Calculated properties

At the HISS level, an O vacancy with added H near the interface of amorphous ZrO2 on amorphous Al2O3 (5.2 Å into the amorphous Al2O3 from interface 1) (remark: one site in one model; includes a wider rearrangement of the stack; its depth differs with its charge; the same calculation in HSE06 missed its lab check) shows a trap energy E_T − E_V for the +1/-1 transition, with respect to the a-ZrO2 valence band of 5.00 eV.